DFT results

When V<sub>Mo</sub><sup>0</sup> (site 3 of 3) in TiMo<sub>7</sub> (space group R-3m, No. 166) (32-atom supercell) is calculated with r²SCAN, the average nearest-neighbor outward relaxation at the defect site is -0.028 Å and the maximum displacement of a host atom from its unrelaxed position is 0.085 Å.